First-principles data

One triplet O2 molecule in amorphous HfO2 was studied in transition-state theory on r2SCAN+rVV10 (remark: not checked against measurements; a learned potential made the glass; the search can miss sites where the gas takes an electron or reacts; for the intact gas, which may also react with the glass; may be too low, as a cell with no path isn't counted; uncertain by an order of magnitude or more; a real film may be far more permeable; in some cells the gas only turns or shifts at the saddle, or the gas is partly an ion, which semilocal DFT favours, or some of the gas's spin passes to the glass, or a lower path may be missing, or the top is approximate, as no saddle converged), where its log10 permeability in mol/(m s Pa) at 25 °C (dilute-gas limit, median of 4 cells) equals -75.3, its log10 permeability in mol/(m s Pa) at 200 °C (dilute-gas limit, median of 4 cells) equals -53.3 and its log10 permeability in mol/(m s Pa) at 400 °C (dilute-gas limit, median of 4 cells) equals -42.1.
Within transition-state theory on r2SCAN+rVV10, one Cl2 molecule in a-TiSi2O6 (remark: not checked against measurements; a learned potential made the glass; for the intact gas, which may also react with the glass; uncertain by an order of magnitude or more; a real film may be far more permeable; in some cells counted from a lower form of the glass, or a lower path may be missing) is found to have a log10 permeability in mol/(m s Pa) at 200 °C (dilute-gas limit, median of 5 cells) of -35.8, a log10 permeability in mol/(m s Pa) at 400 °C (dilute-gas limit, median of 5 cells) of -30.0 and a log10 permeability in mol/(m s Pa) at 900 °C (dilute-gas limit, median of 5 cells) of -24.0.
One HF molecule in amorphous GeSe2 was studied in transition-state theory on r2SCAN+rVV10 (remark: not checked against measurements; a learned potential made the glass; may hold only below about 10^4 Pa; uncertain by an order of magnitude or more; a real film may be far more permeable; in some cells a lower path may be missing, or what the saddle joins is unconfirmed, or the top is approximate, as no saddle converged), where its log10 permeability in mol/(m s Pa) at 25 °C (dilute-gas limit, median of 5 cells) equals -15.0.
Within transition-state theory on r2SCAN+rVV10, one N2 molecule in a-MgAl2O4 (at one cell's bottleneck, in a ring of 3 Al, 2 Mg and 5 O atoms, centred 1.63 Å from the nearest atom of the undisturbed glass, closest contact N to O 2.28 Å) (remark: not checked against measurements; a learned potential made the glass; bonds of the glass change; a lower path may be missing; uncertain by an order of magnitude or more; a real film may be far more permeable) is found to have a cell-specific log10 permeability (mol/(m s Pa), dilute gas, T = 25 °C) of -97.6, a cell-specific log10 permeability (mol/(m s Pa), dilute gas, T = 200 °C) of -67.3 and a cell-specific log10 permeability (mol/(m s Pa), dilute gas, T = 400 °C) of -52.0.
Within transition-state theory on PBE0-D3(BJ) on r2SCAN+rVV10 geometries, one triplet O2 molecule in boron-doped amorphous silica (4 B per 15 Si, Si30B8O72 supercell) (remark: not checked against measurements; the glass is a bond-switching model; the search can miss sites where the gas takes an electron or reacts; uncertain by an order of magnitude or more; a real film may be far more permeable) is found to have a log10 permeability in mol/(m s Pa) at 25 °C (dilute-gas limit, median of 5 cells) of -28.1, a log10 permeability in mol/(m s Pa) at 200 °C (dilute-gas limit, median of 5 cells) of -23.3, a log10 permeability in mol/(m s Pa) at 400 °C (dilute-gas limit, median of 5 cells) of -20.8 and a log10 permeability in mol/(m s Pa) at 900 °C (dilute-gas limit, median of 5 cells) of -18.1.
One N2 molecule in amorphous SiOₓ with x = 1.75 (modelled as Si40O70) (at one cell's bottleneck, in a ring of 7 Si and 6 O atoms, centred 2.13 Å from the nearest atom of the undisturbed glass, closest contact N to O 2.56 Å) was studied in transition-state theory on r2SCAN+rVV10 (remark: not checked against measurements; the glass is a bond-switching model; uncertain by an order of magnitude or more; a real film may be far more permeable), where its cell-specific log10 permeability (mol/(m s Pa), dilute gas, T = 25 °C) equals -36.2, its cell-specific log10 permeability (mol/(m s Pa), dilute gas, T = 200 °C) equals -28.5, its cell-specific log10 permeability (mol/(m s Pa), dilute gas, T = 400 °C) equals -24.5 and its cell-specific log10 permeability (mol/(m s Pa), dilute gas, T = 900 °C) equals -20.4.
One triplet O2 molecule in a-Hf2Si2O5N2 was studied in transition-state theory on r2SCAN on r2SCAN+rVV10 geometries (remark: not checked against measurements; a learned potential made the glass; the search can miss sites where the gas takes an electron or reacts; for the intact gas, which may also react with the glass; may be too low, as a cell with no path isn't counted; uncertain by an order of magnitude or more; a real film may be far more permeable; in some cells what the saddle joins is unconfirmed, or the gas is partly an ion, which semilocal DFT favours, or some of the gas's spin passes to the glass, or the top is approximate, as no saddle converged), where its log10 permeability in mol/(m s Pa) at 25 °C (dilute-gas limit, median of 4 cells) equals -62.0, its log10 permeability in mol/(m s Pa) at 200 °C (dilute-gas limit, median of 4 cells) equals -45.0, its log10 permeability in mol/(m s Pa) at 400 °C (dilute-gas limit, median of 4 cells) equals -36.3 and its log10 permeability in mol/(m s Pa) at 900 °C (dilute-gas limit, median of 4 cells) equals -27.4.
Within transition-state theory on rev-vdW-DF2 on r2SCAN+rVV10 geometries, one triplet O2 molecule in a-Y2Si2O7 (remark: not checked against measurements; a learned potential made the glass; the search can miss sites where the gas takes an electron or reacts; uncertain by an order of magnitude or more; a real film may be far more permeable; in some cells a lower path may be missing, or what the saddle joins is unconfirmed, or the barrier is only a lower bound for its path, or the gas is partly an ion, which semilocal DFT favours, or some of the gas's spin passes to the glass, or one of the path's saddles is unconfirmed, so the barrier may be too low, or the top is approximate, as no saddle converged) is found to have a log10 permeability in mol/(m s Pa) at 25 °C (dilute-gas limit, median of 5 cells) of -61.8, a log10 permeability in mol/(m s Pa) at 200 °C (dilute-gas limit, median of 5 cells) of -44.7, a log10 permeability in mol/(m s Pa) at 400 °C (dilute-gas limit, median of 5 cells) of -36.0 and a log10 permeability in mol/(m s Pa) at 900 °C (dilute-gas limit, median of 5 cells) of -27.1.